{"formula": "In-Ga-Zn oxide (amorphous, 5:1:6 metal atomic ratio)", "case": "O atom (bonded to 3 In and 1 Zn; 3.24 Å from the defect) at an O vacancy (charge +2; the missing O was bonded to 2 In and 2 Zn; nearest metals Zn at 2.2 Å, In at 2.2 Å, Zn at 2.6 Å, In at 2.6 Å and Ga at 3.3 Å)", "xc": "LAK on r²SCAN geometries", "remark": "such values missed their lab check; a learned potential made the glass", "oxygen-17 quadrupolar coupling C_Q [MHz]": 3.59}
{"formula": "intermediate in the aqueous cleavage of the Si-Si bond of SiH(SiH3)2-SiH3 (a cluster model of silicon) by water", "case": "6 further explicit waters, in pure water, associative path; at this point: adduct", "xc": "B3LYP-D4/C-PCM", "silicon–silicon separation along the bond to the leaving group [angstrom]": 2.342, "length of the new Si-O bond [angstrom]": 1.900, "new bond–leaving group bond angle [degrees]": 96}